DFT results

Task: estimate the LAK on r2SCAN geometries result for an O atom (bonded to 2 Ga and 1 Zn at 1.86 to 2.01 Å) in amorphous phase of In-Ga-Zn-O with 1:1:2 cation stoichiometry (undefected host, quenched structure no. 3) (remark: such values missed their lab check; a learned potential made the glass).
Answer: nuclear quadrupole coupling constant C_Q of ¹⁷O 4.27 MHz

Task: estimate the r2SCAN result for an O atom (bonded to 2 Ga and 2 Zn; to 2 Ga and 1 Zn without the defect; 2.74 Å from the defect) at interstitial H (charge -1; as H on metal; nearest metals Ga at 1.6 Å, Zn at 3.0 Å, In at 3.0 Å, Zn at 3.1 Å and Ga at 3.2 Å) in InGaZnO$_4$ (amorphous, quench rate = 270 K/ps) (remark: not checked against measurements; a learned potential made the glass; usually not the lowest form at this charge; includes a lasting rearrangement of the glass; without the cell's charged background, about 0.2 eV higher per unit of positive charge; with the core hole its sign may differ).
Answer: initial-state ΔBE(O 1s) vs. the O mean in the defect-free film 0.42 eV and O 1s binding energy shift without final-state effects, relative to the same atom in the absence of the defect -0.01 eV

Q: What does CCSD(T)//ωB97X-D3(BJ) give for the gas-phase dissociation Si(SiH3) → Si + SiH3 (remark: not checked against measurements)?
A: The ΔE$_{diss}$(0 K) is 2.47 eV.

Task: estimate the r2SCAN+rVV10 result for the Wulff shape of polar orthorhombic (Pca21) ZrO2 (polar axis c, bare, built from the faces (001), (010), (011), (100), (101), (110), (111)) (remark: not checked against measurements).
Answer: area share of the (111) faces 85 %, area share of the (100) faces 7 %, area share of the (010) faces 4 %, area share of the (001) faces 2 %, area share of the (110) faces 0.0 % and area share of the (011) faces 2 %

Task: estimate the LAK result for Ca$_3$Au (space group Pnma, #62) (structure optimized with r2SCAN, axes chosen so that b > a > c).
Answer: G/A (ballistic) across (001) 0.342 ×10¹⁵ S/m², G/A (ballistic) across (100) 0.319 ×10¹⁵ S/m², G/A (ballistic) across (010) 0.372 ×10¹⁵ S/m², G/A (ballistic) across (110) 0.354 ×10¹⁵ S/m², G/A (ballistic) across (101) 0.320 ×10¹⁵ S/m² and G/A (ballistic) across (011) 0.362 ×10¹⁵ S/m²

Q: What does HISS + one-dimensional multiphonon theory with HSE06 coupling give for As on Si's site next to a vacancy of Si in diamond cubic Si (space group Fd-3m) (net spin 1 μB at charge 0 and 0 μB at charge -1) (remark: the spin is unsure; such values missed their lab check badly, and real capture can be far faster)?
A: The σ$_n$(T = 300 K) for direct multiphonon capture of an electron at a defect of charge 0 is 9.7e-14 cm².

Q: What does CCSD(T)//ωB97X-D3(BJ) give for gaseous WF3Cl (name: chlorotrifluorotungsten) (remark: not checked against measurements; a ground state's spin is unsure)?
A: The vertical IP is 9.44 eV, the adiabatic ionization energy (AIE) is 8.64 eV, the vertical electron affinity is 1.74 eV and the adiabatic EA is 2.40 eV.

Task: estimate the CCSD(T)//PBE0-D3(BJ) result for the gas-phase reaction AlCl2(NHMe) → AlCl2 + NHMe (remark: not checked against measurements).
Answer: ΔH$_{diss}$(298 K) of the bond 419.3 kJ/mol

Q: What does PBEsol give for monoclinic P21/c Hf$_{0.5}$Zr$_{0.5}$O$_2$ co-doped with Y (9.38%) and P (9.38%) on the cation sublattice (zero external stress, random alloy modelled by one Hf$_{13}$Zr$_{13}$Y$_3$P$_3$O$_{64}$ SQS) (remark: not checked against measurements; a more distorted form of the stress-free monoclinic phase is lower)?
A: The minimum pseudocubic lattice parameter is 5.122 Å, the intermediate edge length of the pseudocubic cell is 5.167 Å and the longest pseudocubic axis is 5.353 Å.

Q: What does PW6B95-D3(BJ)//ωB97X-D3(BJ) give for the gas-phase reaction HCl + cyclo[OSiH2OSiH2OSiH2] → HOSiH2OSiH2OSiH2Cl (second reactant: a molecular model of a siloxane ring of three Si; surface modeled: silica) (remark: not checked against measurements)?
A: The molar reaction enthalpy Δ$_r$H at T = 298 K is -6.5 kJ/mol.

Task: estimate the ωB97M-V/C-PCM//B3LYP-D4 result for the aqueous cleavage of the Si-O bond of Si(CH3)(OCH3)(CH2OC(O)(C(CH3)(=CH2)))-OCH3 by acid hydrolysis with H3O⁺ (1 M etchant, 3 more waters treated explicitly, associative channel) (remark: this method missed its lab check; probably too high, as the hydronium must stay beside the bond).
Answer: ΔG‡ at 25 °C (maximum rise in G from the reactants or any prior minimum) 71.6 kJ/mol and lg(k/s⁻¹) per bond from Eyring theory at 25 °C and c(etchant) = 1 mol/L 0.3

Task: estimate the scalar-relativistic r2SCAN result for an isolated pair of neutral Na and P atoms (lowest electronic state found, the interaction energy over the bare nuclei's repulsion) (remark: not checked against measurements).
Answer: screening function at r = 0.35 Å 0.161, screening function at r = 0.4 Å 0.134, screening function at r = 0.45 Å 0.115, screening function at r = 0.5 Å 0.100, screening function at r = 0.6 Å 0.0704 and screening function at r = 0.7 Å 0.0475

Task: estimate the PBEsol result for Ga$_{0.75}$Sc$_{0.25}$N (wurtzite), In content 8.33% of cation sites (σ = 0, Ga$_{32}$Sc$_{12}$In$_4$N$_{48}$ SQS (one configuration), homogeneous P reversal, wurtzite → h-BN-like → inverted wurtzite) (remark: the same calculation in r2SCAN+rVV10 missed its lab check; real films switch at far lower fields).
Answer: intrinsic coercive field for forward switching, from the steepest slope of the energy path 22.8 MV/cm and intrinsic switching field from the maximum slope of the energy path, backward 23.0 MV/cm

Q: What does r2SCAN+rVV10 give for NMe3 adsorbed on bare β-Mo2N(001) (associative (non-dissociative) adsorption at 0.69 nm⁻²) (remark: the surface is metastable, as it has a lower form)?
A: The shortest adsorbate–surface N–Mo distance is 2.37 Å and the largest C-N bond length change upon adsorption is 0.029 Å.

Q: What does ωB97M(2)//PBE0-D3(BJ) give for the gas-phase reaction IrCp(CO)(SMe2) → IrCp(SMe2) + CO (remark: not checked against measurements; a ground state's spin is unsure)?
A: The ΔH$_{diss}$(298 K) of the bond is 285.2 kJ/mol.

Q: What does PBE0-D4//rev-vdW-DF2 give for the sublimation Al2(C7H17N2O)2(Me)4(s) → Al2(C7H17N2O)2(Me)4(g) (C7H17N2O has SMILES CN(C)CC([O-])CN(C)C) (molecular crystal, space group P-1, 1 formula unit per primitive cell, hypothetical packing copied from the In analogue, an ordered model of a disordered crystal) (remark: the same calculation in rev-vdW-DF2 missed its lab check on differences between like compounds)?
A: The electronic sublimation energy (no vibrational corrections) is 102.4 kJ/mol, the subl. enthalpy (298 K, ΔE$_{static}$ − 2RT approximation) is 97.5 kJ/mol and the static sublimation energy (D4 dispersion term only) is 137.5 kJ/mol.

Q: What does HSE06 ΔSCF on r2SCAN+rVV10 geometries give for a C atom (in a molecule with no bond to the surface; bonded to H, N and C; one of 2 alike) of intact adsorbed pyrrole on amorphous Al$_2$O$_3$ surface at a coverage of 7.2 OH per nm² (surface coverage 0.90 nm⁻²) (remark: not checked against measurements; one small patch, and a learned potential made the glass; the surface is metastable, as it has a lower form; a bond of the surface opens)?
A: The core-level C 1s binding-energy shift (relative to C bonded to H, N and C in gaseous pyrrole) is -1.02 eV.

Task: estimate the ωB97X-D3(BJ) result for the IrF$_6$ + SiH$_2$Cl$_2$ → IrClF$_5$ + SiH$_2$ClF TS (ligand exchange, gas phase) (quartet path, step 2 of 2).
Answer: silicon–fluorine distance for the bond that the reaction forms 1.63 Å and Mayer bond order of the Si–F bond formed in the reaction 0.91

Q: What does optB88-vdW give for SF6 adsorbed on bare C54-TiSi2(001) (coverage 0.64 per nm², reacted: split into SF3 (on Si) and 3 × F (on Ti), 3 S-F bonds opened) (remark: not checked against measurements; the thin slab distorts; the surface is metastable, as it has a lower form)?
A: The reactive adsorption energy relative to the gas-phase molecule (negative = exothermic) is -7.42 eV.

Task: estimate the B2GP-PLYP-D3(BJ)//ωB97X-D3(BJ) result for the gas-phase dissociation GaH3(PMe3) → GaH3 + PMe3 (remark: not checked against measurements).
Answer: ΔE$_{diss}$(0 K) 1.07 eV

Q: What does HSE06 give for the nitrogen-nitrogen pair ($\mathrm{N_{O}}$–$\mathrm{N_{O}}$) in monoclinic gallia (charge +1, spin 1/2, on the O site with 3 Ga at a mean 1.87 Å and the O site with 3 Ga at a mean 1.87 Å, about C2h symmetry, nucleus: Ga with 6 O at 1.91 to 2.12 Å, 4.35 Å from the atom with the most spin, mean of 4 alike) (remark: this charge is never the stable one; the isotropic part lacks core polarization)?
A: The A$_{iso}$(⁶⁹Ga) is -3.13 MHz and the dipolar hyperfine coupling T(⁶⁹Ga) (A∥ = A$_{iso}$ + 2T) is 0.17 MHz.

Q: What does r2SCAN+rVV10 give for amorphous HfO$_2$ with 6.7 F per nm², with adsorbed NH$_2$ (associative (non-dissociative) adsorption at 0.84 nm⁻²) (remark: one small patch, and a learned potential made the glass; the surface is metastable, as it has a lower form; a bond of the surface opens)?
A: The surface deformation energy is 0.22 eV, the E$_{def}$(adsorbate) is 0.05 eV, the adsorbate-surface interaction energy relative to the deformed fragments is -1.63 eV, the nonlocal dispersion component of E$_{ads}$ is -0.11 eV, the ZPE change on adsorption is 0.12 eV and the harmonic wavenumber of the highest-frequency adsorbate mode is 3543 cm-1.

Q: What does HSE06 give for an interstitial boron atom ($\mathrm{B_{i}}$) in cubic indium sesquioxide?
A: The nearest-neighbor B-O distance (charge state +3) is 1.48 Å.

Q: What does r2SCAN give for the bcc Mo(110) / Al3-terminated C15 Al2La(111) junction (listed bottom to top, 12:3 surface-cell match, strain ≤ 2.7%, close-packed rows parallel) (remark: this method missed its lab check; an idealized interface)?
A: The W$_a$ for Al$_2$La over Mo is 3.69 J/m².